First-principles data

amorphous gallium-zinc oxide (1:5 Ga:Zn), O atom (bonded to 1 Ga and 2 Zn; to 1 Ga and 3 Zn without the defect; 2.64 Å from the defect) at an O vacancy (charge +2; the missing O was bonded to 1 Ga and 3 Zn; nearest metals Ga at 2.0 Å, Zn at 2.1 Å, Zn at 2.6 Å, Zn at 2.7 Å and Ga at 3.2 Å) / HSE06 on r2SCAN geometries (remark: such values missed their lab check; a learned potential made the glass) / quadrupole coupling C_Q of ¹⁷O 5.43 MHz
unsupported (001) nanosheet comprising 6 cationic layers of orthorhombic Pca21-Hf0.5Zr0.5O2, polar axis: c, cation order: alternating Hf/Zr planes, H2O uptake per face: 2 per 26 Å² cell, face labels: by as-cut polarization / r2SCAN+rVV10 (remark: not checked against measurements; the film left that phase as it relaxed, and what it became depends on the search) / excess energy per surface area (mean of both faces, relative to the crystal and free H2O at 0 K) -0.124 J/m² / energy relative to the bulk monoclinic (P21/c) phase and free H2O at 0 K 5.1 meV per cation
Ge-I, N–Ga defect pair (NGe–GaGe), at the measured lattice, charge -1, spin 1/2, about C3v symmetry, nucleus: Ge with 4 Ge at 2.45 to 2.46 Å, 8.27 Å from the atom with the most spin, mean of 6 alike / DD-PBE0 on HSE06 geometries (remark: the cell is far too small for this state; sensitive to the k-mesh; the isotropic part lacks core polarization) / isotropic ⁷³Ge hyperfine coupling a -13.2 MHz / axial ⁷³Ge hyperfine coupling b (A∥ = a + 2b) -0.25 MHz
a-InGaZnO (In:Ga:Zn = 3:2:1), In atom (bonded to 5 O; to 6 O without the defect; 2.53 Å from the defect) at an O vacancy with two H 2.1 and 4.1 Å away (charge +2; as one H on metal and a hydroxyl; the missing O was bonded to 1 In and 2 Ga; the metals nearest to the vacant site are Ga at 2.4 Å, In at 2.5 Å, Ga at 2.6 Å, In at 3.2 Å and In at 3.3 Å) / r2SCAN meta-GGA (remark: not checked against measurements; a learned potential made the glass; without the cell's charged background, about 0.2 eV higher per unit of positive charge; with the core hole its sign may differ) / initial-state In 1s binding-energy shift (relative to its element's mean in the defect-free film) 0.14 eV / initial-state In 1s binding-energy shift (relative to the same atom without the defect) 0.23 eV
O vacancy with added 2 H near the interface of SiO2 on Si(001) (model 2), at a depth of 0.8 Å in the Si from interface 1 / r2SCAN meta-GGA (remark: one site in one model; a metastable level in HSE06; the same calculation in HSE06 missed its lab check) / transition level above valence band of Si (+2/+1) 0.03 eV / transition level above valence band of Si (-1/-2) 0.58 eV
monoclinic Ga2O3, Br incorporated on the O sublattice (BrO), charge +2, spin 1/2, on the O site with 3 Ga at a mean 1.91 Å, about C1 symmetry, nucleus: Ga with 6 O at 1.92 to 2.16 Å, 2.16 Å from the atom with the most spin / HSE06 hybrid DFT (remark: this charge is never the stable one; the isotropic part lacks core polarization) / principal ⁶⁹Ga hyperfine value (smallest in size) -41.5 MHz / principal ⁶⁹Ga hyperfine value (middle in size) -47.4 MHz / principal ⁶⁹Ga hyperfine value (largest in size) -47.9 MHz
the reaction cyclo[CH(CH2CH3)CH2CH2CH2CH2]* → cyclo[C(CH2CH3)CH2CH2CH2CH2]* + H* on Ir(100) / harmonic transition-state theory on rev-vdW-DF2 (remark: this method missed its lab check on barriers) / log10 of the forward rate constant in s⁻¹ (200 °C) 6.7 / log10 of the forward rate constant in s⁻¹ (300 °C) 7.8 / log10 of the forward rate constant in s⁻¹ (400 °C) 8.5 / log10 of the backward rate constant in s⁻¹ (300 °C, per site at unit coverages) 5.7 / log10 of the reaction probability per collision from the gas (300 °C) -0.8
gaseous Si(nBu)F2, name: butyldifluorosilicon / binary-encounter-Bethe (BEB) theory on Hartree-Fock orbitals with an ωB97M-V threshold (remark: this method missed its lab check) / peak total electron-impact ionization cross section 14.4 Å²
NbC (Fm-3m), dissolved Au, rich limits set by the pure elements or spontaneous vacancies, ignoring other compounds / optB86b-vdW on r2SCAN geometries (remark: the same calculation in r2SCAN missed its lab check; this route is in doubt) / equilibrium activation energy of diffusion by Nb vacancies, from its most stable site (Nb-rich) 7.24 eV / equilibrium activation energy of diffusion by C vacancies, from its most stable site (Nb-rich) 3.32 eV / equilibrium activation energy of diffusion by Nb vacancies, from its most stable site (C-rich) 6.87 eV / equilibrium activation energy of diffusion by C vacancies, from its most stable site (C-rich) 3.45 eV
tetragonal SrTiO3 (I4/mcm), Na on Sr's site next to Sc on Ti's site, charge -1, spin 1/2, about C1 symmetry, nucleus: Sc with 6 O at 2.03 to 2.09 Å, part of the defect, 4.32 Å from the atom with the most spin / DD-PBE0 on HSE06 geometries (remark: transition-metal guests' couplings missed their lab check; this charge is never the stable one; some of the distortion may be the host's own) / isotropic ⁴⁵Sc hyperfine coupling a 2.33 MHz / axial ⁴⁵Sc hyperfine coupling b (A∥ = a + 2b) 1.37 MHz
Ti2AlC (P63/mmc), F migration by the interstitial mechanism, in the fastest direction, within the (001) plane, under 1 bar of F2, as if the solution stayed dilute and no compound formed / r2SCAN + harmonic transition-state theory (remark: not checked against measurements; one saddle of the network is mostly a move of host atoms, with an assumed prefactor; beyond the dilute limit, so only a formal value) / log10 of the permeability in atoms/(m s) (100 °C) 48.6 / log10 of the permeability in atoms/(m s) (400 °C) 35.1 / log10 of the permeability in atoms/(m s) (800 °C) 28.9
bare (-111) surface of the monoclinic polymorph of ZrO2, ordered monolayer of the thiol C12H23F3S (R-SH → RS* + H*, R = 12,12,12-trifluorododecyl, H* on a surface anion), coverage 2.25 molecules nm⁻², 1 per surface cell / rev-vdW-DF2 (remark: this kind of calculation missed its lab check; such changes were mostly too negative) / change in work function on coating (the step in the vacuum level, with no band bending) -0.34 eV
reaction H2* → 2 H* on Ni-terminated δ-Ni2Si(100) (axes b < a < c) precovered with 13.4 Si per nm², A = 1.05 nm² / RPBE//rev-vdW-DF2 / activation barrier from the adsorbed reactant 0.82 eV / energy of the transition state relative to the gas-phase reactant 0.85 eV
elementary step cyclo[CH(SiI3)CHCHCHCH]_ads → cyclo[CH(SiI2)CHCHCHCH]_ads + I_ads at the Si-terminated Mo5Si3(110) surface / r2SCAN+rVV10//rev-vdW-DF2 (remark: not checked against measurements) / reaction energy (each species adsorbed separately) -1.82 eV
Bi_i in amorphous Ni50Ta50, relaxed from the largest voids, site-averaged / r2SCAN meta-GGA (remark: not checked against measurements; a learned potential made the glass) / solution energy (against bulk Bi) 2.53 eV / solution energy at the easiest hop's saddle (against bulk Bi) 4.13 eV
beta-Si3N4, C–B defect pair (CSi–BSi), total spin moment of 0 μB in the -1 charge state and 1 μB in the -2 charge state / HISS (remark: the pair isn't bound at some charges; such values missed their lab check) / relaxation energy (charge -1, from the geometry of charge -2) 1.33 eV / Huang Rhys factor (charge -1, from the geometry of charge -2) 18 / effective phonon energy (charge -1, along the -1/-2 configuration coordinate) 68 meV / effective phonon energy (charge -2, along the -1/-2 configuration coordinate) 45 meV / emission width at 0 K (hole capture at charge -2) 0.44 eV
Cd-doped BP (F-43m, 3.12% of B sites substituted, 1.3×10²¹ cm⁻³), periodic dopants in the neutral charge state, lattice vectors of the r2SCAN-relaxed undoped host, spin-orbit effects omitted / r2SCAN meta-GGA (remark: not checked against measurements; its carriers are neither clearly free nor bound; the valence band edge is ill-defined) / shift on doping of the lowest level into which the valence band edge splits -0.718 eV / spectral weight of the lowest level into which the valence band edge splits 37 % / shift on doping of the second-lowest level into which the valence band edge splits 0.482 eV / spectral weight of the second-lowest level into which the valence band edge splits 59 %
aqueous-phase hydrolysis of the Si-O linkage by water in the Si(OH)2F-OSiH3 cluster representing SiO2, pure water, 2 explicit water molecules added, via the associative pathway / r2SCAN-D4/SMD//B3LYP-D4 (remark: this method missed its lab check; the change with temperature is unreliable) / log10 of the Eyring rate per bond in s⁻¹ (80 °C, in pure water) 4.0 / log10 of the Eyring rate per bond in s⁻¹ (160 °C, in pure water) 3.8
polar o-HfO2 with 6.25% of the cations replaced by Na and 4.69% of the O sites left vacant as compensation, stress-free, one Hf30Na2O61 SQS, monodomain, 1 = long axis, 3 = polarization direction with fluorite as the nonpolar reference / DFT-LDA (remark: not checked against measurements; the polar phase is strongly distorted) / piezoelectric constant e31 3.11 C/m² / piezoelectric constant e32 -0.79 C/m² / piezoelectric constant e15 0.34 C/m² / piezoelectric constant e24 0.98 C/m²
diamond cubic Si (Fd-3m, No. 227), Cr–Sn defect pair (Cr_{i}–Sn_{Si}), charge +1, spin 5/2, about C2v symmetry, nucleus: Si with 3 Si at 2.32 to 2.39 Å, 1 Cr at 2.51 Å and 1 Sn at 2.61 Å, 2.51 Å from the atom with the most spin, mean of 2 alike / DD-PBE0 on HSE06 geometries / net spin on the atom (in its Voronoi cell) 0.111 electrons
the gas-phase dissociation Zr(NCO)(NMe2)3 → Zr(NCO)(NMe2)2 + NMe2 / PBE0-D3(BJ)//ωB97X-D3(BJ) (remark: not checked against measurements) / bond dissociation energy at 0 K 3.71 eV
α-Al2O3 (R-3c, No. 167), Os incorporated on the Al sublattice (OsAl), charge +3, spin 1, about C1 symmetry, nucleus: Al with 6 O at 1.79 to 2.10 Å, 2.92 Å from the atom with the most spin / HSE06 hybrid DFT (remark: the isotropic part lacks core polarization) / principal ²⁷Al hyperfine value (smallest in size) 6.68 MHz / principal ²⁷Al hyperfine value (middle in size) 6.92 MHz / principal ²⁷Al hyperfine value (largest in size) 10.4 MHz
C-doped AlAs (F-43m, 6.25% of As sites substituted, 1.4×10²¹ cm⁻³), periodic dopants in the neutral charge state, lattice vectors of the r2SCAN-relaxed undoped host, spin-orbit effects omitted / LAK on r2SCAN geometries (remark: not checked against measurements) / shift of the valence band edge on doping (aligned at the host's cores) 0.134 eV / spectral weight kept by the valence band edge 96 % / share of the valence band edge on C 3.1 % / shift of the conduction band edge on doping (aligned at the host's cores) 0.050 eV / spectral weight kept by the conduction band edge 93 % / share of the conduction band edge on C 2.4 %
4H-SiC (P63mc, No. 186), F–Sc defect pair (F_{i}–Sc_{Si}), 4H polytype, charge 0, C1 symmetry, local vibrational mode: the only one, mainly a stretch of C-F / r2SCAN meta-GGA / harmonic wavenumber 1034 cm-1 / harmonic wavenumber (¹³C in place of ¹²C at a C 1.43 Å from the defect's F) 1019 cm-1
CH3O adsorbed on CO-precovered Mo(110) with 12.5 CO per nm², A = 1.12 nm² / rev-vdW-DF2 / net Bader charge on the adsorbate -0.47 e / work function change on adsorption -0.03 eV / highest harmonic wavenumber of the adsorbate 3153 cm-1
amorphous In-Ga-Zn oxide (In:Ga:Zn = 2:1:2), O atom (neighbours Zn at 1.98 Å (which has 4 O), Zn at 2.02 Å (5 O), In at 2.11 Å (6 O), In at 2.22 Å (6 O); 3.86 Å from the defect) at interstitial H (charge -1; as H on metal; nearest metals In at 1.8 Å, Zn at 1.9 Å, Ga at 2.7 Å, Zn at 2.8 Å and In at 3.6 Å) / HSE06 ΔSCF on r2SCAN geometries (remark: not checked against measurements; a learned potential made the glass; usually not the lowest form at this charge; includes a lasting rearrangement of the glass; without the cell's charged background, about 0.2 eV higher per unit of positive charge) / core-level O 1s binding-energy shift (relative to its element's mean in the defect-free film) -0.65 eV
sinoite (Si2N2O), N vacancy (VN), charge +3, atom: O with 3 Si at 1.76 to 1.93 Å, 4.6 Å from the defect / PBEsol ΔSCF on r2SCAN geometries (remark: such values missed their lab check; metastable, as the same atoms form a lower defect; a lower, rearranged state exists) / core-level O 1s binding-energy shift (relative to the perfect crystal) 2.67 eV
Os (P63/mmc, No. 194), antimony on an osmium site at an I2-type (0001) stacking fault / PBEsol on r2SCAN geometries (remark: not checked against measurements; the reference site may not be converged) / segregation energy (on the site nearest the fault plane, negative if bound) -0.953 eV
clean Ta(110), Cl atom (bonded to 3 Ta of the surface) of the adsorbed product of the step AlCl3 → AlCl2* + Cl*, at a coverage of 0.81/nm² / r2SCAN on r2SCAN+rVV10 geometries (remark: the product may have lower forms) / Bader charge of Cl (ground state) -0.73 e / Bader charge of Cl (with the core hole, counting its charge) -0.17 e / adsorbate's gain of Bader electrons with the core hole (which overstates the charge transfer) 0.49
bare Pt(111), ordered monolayer of the carboxylic acid C7HF5O2 (R-COOH → RCOO* + ½ H2, R = pentafluorophenyl), 3 molecules per nm², 1 per cell / optB88-vdW on rev-vdW-DF2 geometries (remark: this kind of calculation missed its lab check; such changes were mostly too negative; noisy by about 0.05 eV) / change in work function on coating -0.38 eV
H_i defect in amorphous Sn-Zn oxide, cation ratio Sn:Zn = 1:1, -1 charge state, Sn–OH–Zn hydroxyl, d(Sn–O) = 2.06 Å, d(Zn–O) = 2.19 Å, d(H···O) = 2.02 Å to the next O / r2SCAN meta-GGA (remark: a learned potential made the glass; this method's wavenumbers just missed their lab check) / harmonic O-H stretch wavenumber 3713 cm-1
amorphous Al2O3 film on amorphous InGa3Zn2O8, In atom (bonded to 6 O at 2.05 to 2.49 Å; 2.5 Å from the defect's centre; 1.5 Å into the amorphous InGa3Zn2O8 from the interface) at an O vacancy with added 2 H (charge +2; 0.1 Å into the amorphous Al2O3 from the interface) in a stack / HSE06 hybrid DFT (remark: one small model of the interface; includes a wider rearrangement of the stack) / intrinsic-atomic-orbital (IAO) charge of In (ground state) 1.21 e